Simulation summary

Q: What does PBEsol ΔSCF on r²SCAN+rVV10 geometries give for a surface O atom (bonded to H, and to Si of the adsorbate; donating an H bond to O; 1.8 Å above the adsorbate-free surface's top heavy atom) beside reacted SiHCl3 (split into Cl2H2OSi (with OH from the slab, with no bond to the surface) and Cl (on Si)) on dimerized Si(100) (2×1) fully covered by OH/H pairs, one per dimer, with the OH groups in line along one side of the row (coverage 0.85 per nm²) (remark: its lab check passed, but had no case like this; other products may be lower)?
A: The O 1s core-electron binding energy (CEBE) from the adsorbate-free substrate's vacuum level on a scale anchored to one measured line is 536.74 eV.

Q: What does r²SCAN+rVV10 give for a surface O atom (bonded to H and 2 Zn; accepting an H bond from O; 0.1 Å above the adsorbate-free surface's top heavy atom) beside reacted EtOH (split into C2H5O (on Zn) and H (on O)) on hydroxylated wurtzite ZnO(0001) (5.6 bridging OH/nm²) (coverage 0.92 per nm²) (remark: the slab has an unscreened polarization field; other products may be lower)?
A: The interatomic distance between bonded O and H atoms is 0.96 Å, the shortest O-Zn bond distance is 2.08 Å, the distance from O to its farthest bonded Zn neighbor is 2.10 Å and the H-to-acceptor distance in the hydrogen bond received from oxygen is 1.76 Å.

Q: What does unimolecular rate theory on ωB97M(2)//PBE0-D3(BJ) give for gaseous Al(acac)Cl2 (10 Pa in 100 Pa of N2, acac: acetylacetonate) (remark: the same calculation in ωB97M-V missed its lab check on main-group rates; faster routes may be missing)?
A: The common logarithm of the upper bound to the total one-step unimolecular thermal decomposition rate in s⁻¹ at 100 °C is -28.7, the common logarithm of the upper bound to the total one-step unimolecular thermal decomposition rate in s⁻¹ at 200 °C is -18.2, the common logarithm of the upper bound to the total one-step unimolecular thermal decomposition rate in s⁻¹ at 300 °C is -12.3, the common logarithm of the upper bound to the total one-step unimolecular thermal decomposition rate in s⁻¹ at 400 °C is -8.3 and the temperature giving an upper bound of 0.01 s⁻¹ on the total first-order rate constant for one-step unimolecular decomposition is 660 °C.

Q: What does rev-vdW-DF2 give for a 5-layer stack of GaSe in AbbA CaaC AbbA CaaC AbbA stacking (sites lettered from the bottom, anions in capitals) (remark: not checked against measurements)?
A: The lattice constant set equal to that of the freestanding monolayer is 3.783 Å, the E_b per interface is 15.65 meV/Å², the ΔV (top vacuum − bottom vacuum) is 0.0 mV and the out-of-plane dipole moment per unit area P_2D (positive upward) is 0.000 pC/m.

Q: What does PBEsol give for a supported Pt_2 cluster on a single layer of MoS2 (unreacted with the surface) (remark: the same calculation in r2SCAN+rVV10 missed its lab check)?
A: The energy of the heaped or upright form less the flat-lying form is 1.05 eV.

Task: estimate the LDA result for anatase-phase TiO2 with 1 Ca substituted for Ti and 2 H inserted interstitially in a cell of 16 formula units (lowest arrangement found, stress-free) (remark: the same calculation in r2SCAN+rVV10 missed its lab check; the rutile cell can't hold a distortion that may lower it; these methods wrongly put other TiO2 phases below rutile).
Answer: ΔE vs. rutile -22.2 meV per formula unit

Q: What does B2GP-PLYP-D3(BJ)//ωB97X-D3(BJ) give for the gas-phase DI process e⁻ + Mo(CO)3(NH3) → 2e⁻ + Mo(CO)3⁺ + NH3 (remark: not checked against measurements)?
A: The 0 K thermochemical limit for the reaction is 9.63 eV.

Q: What does ωB97X-D3(BJ) give for gaseous AuCl(CNMe)⁺ (doublet, cation of: chloro(methyl isocyanide)gold)?
A: The zero-point energy is 1.310 eV and the highest harmonic vibrational frequency is 3199 cm⁻¹.

Task: estimate the CCSD(T)//ωB97X-D3(BJ) result for gaseous PHCl (name: chlorohydridophosphorus) (remark: not checked against measurements).
Answer: vertical ionization energy 9.16 eV, adiabatic ionisation energy 9.05 eV, electron affinity (vertical) 1.29 eV, adiabatic electron affinity (AEA) 1.46 eV and vertical detachment energy (VDE) of the anion 1.57 eV

Q: What does r²SCAN-D4//ωB97X-D3(BJ) give for the gas-phase dissociative electron attachment e⁻ + PtOBr2 → PtOBr⁻ + Br (remark: not checked against measurements; a ground state's spin is unsure)?
A: The 0 K thermochemical limit for the reaction is -1.38 eV.

Task: estimate the r²SCAN+rVV10 result for polar orthorhombic (Pca21) HfO2 with La on 12.5% of the cation sites, Ti on 6.25% of the cation sites and compensating vacancies on 3.12% of the O sites (stress-free, one quasi-random Hf26La4Ti2O62 cell, single domain, axis 1 the long one and 3 along the polarization as counted from fluorite) (remark: not checked against measurements; the polar phase is strongly distorted).
Answer: C11 262 GPa, C22 353 GPa, C33 340 GPa, C23 135 GPa, C13 82 GPa and C12 123 GPa

Task: estimate the r²SCAN+rVV10 result for a single Pt atom adsorbed on Ni(110) (remark: this method missed its lab check on metal adatoms).
Answer: adsorption energy relative to the free atom (negative = bound) -6.057 eV